* YSbF6 (#6): r2SCAN highest piezoelectric coupling k² for thickness-longitudinal vibration 23.0 %, d_33,max 20.2 pC/N, e_33,max 1.95 C m⁻², maximum e31,f 1.86 C m⁻², largest g_33 over all crystal orientations 160.5 mV m/N, maximum energy harvesting figure of merit e31,f²/ε 14.7 GPa
* rhombohedral CsGeBr3 (#160): r²SCAN+rVV10 highest piezoelectric coupling k² for thickness-longitudinal vibration 17.3 %, d_33,max 29.9 pC/N, e_33,max 0.73 C m⁻², maximum e31,f 0.10 C m⁻², largest g_33 over all crystal orientations 223.6 mV m/N, maximum energy harvesting figure of merit e31,f²/ε 0.1 GPa
* PbBF5 (#8): r2SCAN highest piezoelectric coupling k² for thickness-longitudinal vibration 24.2 %, e_33,max 0.93 C m⁻², maximum e31,f 0.95 C m⁻², maximum energy harvesting figure of merit e31,f²/ε 11.4 GPa, piezoelectric d coefficient for hydrostatic loading 36.4 pC/N, maximum thickness-shear mode (TSM) coupling k² 20.3 %
* NaAsF6 (#149): r2SCAN highest piezoelectric coupling k² for thickness-longitudinal vibration 0.5 %, e_33,max 0.07 C m⁻², maximum e31,f 0.23 C m⁻², maximum energy harvesting figure of merit e31,f²/ε 1.5 GPa, piezoelectric d coefficient for hydrostatic loading 0.0 pC/N, maximum thickness-shear mode (TSM) coupling k² 7.4 %